G0W0 from r2SCAN, with the vacuum from r2SCAN gives the (10-10) face of wurtzite AlN (space group P6_3mc, No. 186) a quasiparticle ionisation energy (IE) from G_0W_0 of 7.48 eV and an EA (G0W0) of 1.11 eV. As measured, AlN (P63mc) has an ionisation energy of 9.5 eV (air-exposed epitaxial film, unchanged after sputter and anneal, synchrotron ARUPS). As measured, AlN (wurtzite, P63mc) has an electron affinity of 1.9 eV (298 K).